First-principles data

Calculations on a surface Cu atom (bonded to 9 Cu, and to C and W of the adsorbate; 0.1 Å above the adsorbate-free surface's top heavy atom; one of 2 alike) beside reacted W(CO)6 (split into C5O5W (on Cu) and CO (on Cu)) on adsorbate-free Cu(111) (surface coverage 1.14 nm⁻²) with RPBE ΔSCF on r²SCAN+rVV10 geometries (remark: its lab check passed, but had no case like this; other products may be lower) yield a Cu 2p3/2 binding energy (referenced to the Fermi level, calibrated to one measured line) of 932.75 eV and a copper 2p3/2 core-electron binding energy shift (ΔCEBE) from the same level in the substrate of -0.06 eV.